Computed values

W-O bond breaking by HF₂⁻(aq) in WO₃ modeled as a WO₂(OH)-OWO₂OH cluster, 4 additional explicit H₂O, etchant at 1 mol L⁻¹, path starting with binding of the new group at the metal center by ωB97M-V/SMD//B3LYP-D4 (remark: this method missed its lab check; includes the metal's uptake of water; the metal may hold too few waters; forms with a further bridge, which can be much lower, were left out) -> ΔGRC relative to isolated reactants (T = 25 °C) -64.7 kJ mol⁻¹, ΔG‡(TS1) vs. separated reactants (W–F formation + H transfer, 25 °C) -47.6 kJ mol⁻¹, Gibbs free energy of the first intermediate (bond intact, new non-water ligand on the metal) relative to the separated reactants at 25 °C -85.1 kJ mol⁻¹, ΔG‡(TS2) with respect to the separated reactants for W–F bond formation at 25 °C -56.2 kJ mol⁻¹, second-intermediate free energy referenced to the free reactants (bond not yet broken, entering group other than water bonded to the metal, 25 °C) -110.2 kJ mol⁻¹, Gibbs free energy of TS3 (H transfer) relative to the separated reactants at 25 °C -53.3 kJ mol⁻¹
Si–Si bond scission by OH⁻ in water for the silicon model cluster SiF₃–Si(OH)₃, 3 additional explicit water molecules, 1 M etchant, associative mechanism by LC-ωPBE-D3(BJ)/SMD//B3LYP-D4 (remark: this method missed its lab check) -> ΔGRC relative to isolated reactants (T = 25 °C) -27.3 kJ mol⁻¹, Gibbs energy change at 25 °C on going from the separated reactants to transition state 1 (Si-O formation accompanied by 2 H transfers) -13.5 kJ mol⁻¹, Gibbs free energy of the intermediate (adduct) relative to the separated reactants at 25 °C -73.6 kJ mol⁻¹, G(TS2) − G(separated reactants) for Si–Si cleavage with H transfer at 25 °C 37.0 kJ mol⁻¹, relative free energy of the product complex (PC) at 25 °C, with the sum of the isolated reactants set to zero -195.6 kJ mol⁻¹
HF-mediated Ge–Si bond scission in the SiGe model cluster Ge(SiH₃)(OH)F-SiH₃ in water, 3 additional explicit water molecules, 1 M etchant, associative mechanism by ωB97M-V/SMD//B3LYP-D4 (remark: this method missed its lab check) -> ΔGRC relative to isolated reactants (T = 25 °C) 20.8 kJ mol⁻¹, free energy of intermediate 1 (adduct) at 25 °C with respect to the separated reactants 27.7 kJ mol⁻¹, Gibbs free energy of TS2 (Ge–Si bond cleavage) relative to the separated reactants at 25 °C 158.1 kJ mol⁻¹, ΔG of the second intermediate vs. separated reactants (bond broken, new group bound to the center, 25 °C) 148.4 kJ mol⁻¹, free energy of the third transition state (2 hydrogen transfers) relative to the isolated reactants at 25 °C 154.5 kJ mol⁻¹, relative free energy of the product complex (PC) at 25 °C, with the sum of the isolated reactants set to zero -16.8 kJ mol⁻¹
hydrolysis of the Si–O bond in the SiO₂ cluster model SiF₃-OSiH₃ by H2O in aqueous solution, associative path, 1 extra explicit water, pure water by DLPNO-CCSD(T)/CBS//B3LYP-D4 plus ωB97M-V/SMD solvation (remark: this method missed its lab check) -> ΔGRC relative to isolated reactants (T = 25 °C) 20.6 kJ mol⁻¹, free energy of intermediate 1 (adduct) at 25 °C with respect to the separated reactants 24.1 kJ mol⁻¹, free energy of the second transition state (2 hydrogen transfers) with respect to the isolated reactants at 25 °C 66.1 kJ mol⁻¹, G(INT2, adduct) − G(separated reactants) at 25 °C 38.3 kJ mol⁻¹, TS3 free energy vs. free reactants (Si-O bond rupture, 25 °C) 38.5 kJ mol⁻¹, relative free energy of the product complex (PC) at 25 °C, with the sum of the isolated reactants set to zero 29.0 kJ mol⁻¹
rupture of the Si–Cl bond of the post-halogen-etch silicon model cluster Si(SiH₃)₃–Cl by HF(aq), 2 additional explicit water molecules, 1 M etchant, associative mechanism by PBE0-D3(BJ)/SMD//B3LYP-D4 (remark: this method missed its lab check) -> ΔGRC relative to isolated reactants (T = 25 °C) 34.3 kJ mol⁻¹, ΔG‡(TS1) vs. separated reactants (Si–F formation + H transfer, 25 °C) 38.4 kJ mol⁻¹, Gibbs free energy of the intermediate (adduct) relative to the separated reactants at 25 °C 34.2 kJ mol⁻¹, Gibbs free energy of TS2 (Si–Cl bond cleavage with H transfer) relative to the separated reactants at 25 °C 68.7 kJ mol⁻¹, relative free energy of the product complex (PC) at 25 °C, with the sum of the isolated reactants set to zero 16.7 kJ mol⁻¹
aqueous Si–H hydrolysis on silicon with NH₃ as promoter (cluster model: Si(SiH₃)F₂-H), 3 additional explicit water molecules, 1 M etchant, associative mechanism by PBE0-D3(BJ)/SMD//B3LYP-D4 (remark: this method missed its lab check) -> ΔGRC relative to isolated reactants (T = 25 °C) 25.9 kJ mol⁻¹, Gibbs energy change at 25 °C on going from the separated reactants to transition state 1 (Si-O formation accompanied by 2 H transfers) 20.7 kJ mol⁻¹, Gibbs free energy of the intermediate (adduct) relative to the separated reactants at 25 °C -20.6 kJ mol⁻¹, free energy of the second transition state (Si–H bond breaking and hydrogen transfer) with respect to the isolated reactants at 25 °C 29.6 kJ mol⁻¹, relative free energy of the product complex (PC) at 25 °C, with the sum of the isolated reactants set to zero -93.3 kJ mol⁻¹
HF-mediated Si–O bond scission in the SiO₂ model cluster Si(OH)F₂-OSiH₃ in water, 2 additional explicit water molecules, 1 M etchant, associative mechanism by ωB97M-V/C-PCM//B3LYP-D4 (remark: this method missed its lab check) -> ΔGRC relative to isolated reactants (T = 25 °C) 22.4 kJ mol⁻¹, ΔG‡(TS1) vs. separated reactants (Si–F formation + H transfer, 25 °C) 47.9 kJ mol⁻¹, free energy of intermediate 1 (adduct) at 25 °C with respect to the separated reactants 33.4 kJ mol⁻¹, G(INT2, adduct) − G(separated reactants) at 25 °C 32.4 kJ mol⁻¹, TS3 free energy vs. free reactants (Si-O bond rupture, 25 °C) 37.1 kJ mol⁻¹, relative free energy of the product complex (PC) at 25 °C, with the sum of the isolated reactants set to zero 35.9 kJ mol⁻¹
the aqueous cleavage of the Si-Ge bond of SiH2(GeH3)-GeH3 (a cluster model of SiGe) by water, 4 further explicit waters, in pure water, direct path with no adduct by LC-ωPBE-D3(BJ)/SMD//B3LYP-D4 (remark: this method missed its lab check) -> ΔGRC relative to isolated reactants (T = 25 °C) 20.7 kJ mol⁻¹, free energy of TS1 with respect to the isolated reactants at 25 °C (Si–O bond forming, Si–Ge bond breaking, hydrogen transfer) 138.0 kJ mol⁻¹, relative Gibbs energy ΔG of the intermediate (bond cleaved, incoming group bound to the central atom, 25 °C, separated reactants as zero) 114.8 kJ mol⁻¹, free energy of the second transition state (2 hydrogen transfers) with respect to the isolated reactants at 25 °C 116.8 kJ mol⁻¹, relative free energy of the product complex (PC) at 25 °C, with the sum of the isolated reactants set to zero -22.4 kJ mol⁻¹
In-N bond breaking by OH⁻(aq) in InN modeled as an In(NH₂)₂(NH₃)-NHIn(NH₂)₂(NH₃) cluster, microsolvated by 3 additional H2O, c(etchant) = 1 mol/L, bond hydrolysis by PBE0-D3(BJ)/SMD//B3LYP-D4 (remark: this method missed its lab check; includes the metal's uptake of water; the metal may hold too few waters; forms with a further bridge, which can be much lower, were left out) -> ΔGRC relative to isolated reactants (T = 25 °C) -87.7 kJ mol⁻¹, free energy barrier to In–N bond breaking measured from the isolated reactants at 25 °C -46.8 kJ mol⁻¹, relative free energy of the product complex (PC) at 25 °C, with the sum of the isolated reactants set to zero -78.7 kJ mol⁻¹
Si–Si bond scission by HF₂⁻ in water for the silicon model cluster Si(SiH₃)(OH)₂–SiH₃, 2 additional explicit water molecules, 1 M etchant, associative mechanism by ωB97M-V/SMD//B3LYP-D4 (remark: this method missed its lab check) -> ΔGRC relative to isolated reactants (T = 25 °C) 10.1 kJ mol⁻¹, Gibbs energy change at 25 °C on going from the separated reactants to transition state 1 (Si-F formation accompanied by 2 H transfers) 44.9 kJ mol⁻¹, free energy of intermediate 1 (adduct) at 25 °C with respect to the separated reactants 26.4 kJ mol⁻¹, G(TS2) − G(separated reactants) for the Si–Si bond-breaking step at 25 °C 51.7 kJ mol⁻¹, ΔG of the second intermediate vs. separated reactants (bond broken, new group bound to the center, 25 °C) 32.8 kJ mol⁻¹, relative free energy of the product complex (PC) at 25 °C, with the sum of the isolated reactants set to zero -114.2 kJ mol⁻¹
breaking of the Zr-O bond in a cluster model of ZrO₂, Zr(OH)₂F-OZr(OH)₃, by aqueous H₂O₂ along a pathway that preserves the latter's O-O bond, 3 additional explicit H₂O, etchant at 1 mol L⁻¹, path starting with binding of the new group at the metal center by r²SCAN-D4/SMD//B3LYP-D4 (remark: this method missed its lab check; includes the metal's uptake of water; the metal may hold too few waters; forms with a further bridge, which can be much lower, were left out) -> ΔGRC relative to isolated reactants (T = 25 °C) -71.1 kJ mol⁻¹, G_rel of the 1st TS (forming Zr–O bond, 25 °C, zero at separated reactants) -59.0 kJ mol⁻¹, Gibbs free energy of the first intermediate (bond intact, new non-water ligand on the metal) relative to the separated reactants at 25 °C -85.0 kJ mol⁻¹, free energy of the hydrogen-transfer transition state TS2 with respect to the isolated reactants at 25 °C -76.3 kJ mol⁻¹, third-intermediate free energy relative to infinitely separated reactants (non-water ligand added to the metal, bond still intact, T = 25 °C) -104.9 kJ mol⁻¹
Si-Cl bond cleavage in Si(SiH₃)₃-Cl (cluster model of halogen-etched Si) by aqueous HF₂⁻, 3 additional explicit water molecules, 1 M etchant, associative mechanism by LC-ωPBE-D3(BJ)/SMD//B3LYP-D4 (remark: this method missed its lab check) -> ΔGRC relative to isolated reactants (T = 25 °C) 25.7 kJ mol⁻¹, G_rel of the 1st TS (forming Si–F bond, 25 °C, zero at separated reactants) 29.4 kJ mol⁻¹, Gibbs free energy of the intermediate (adduct) relative to the separated reactants at 25 °C -0.2 kJ mol⁻¹, relative free energy of the product complex (PC) at 25 °C, with the sum of the isolated reactants set to zero -16.6 kJ mol⁻¹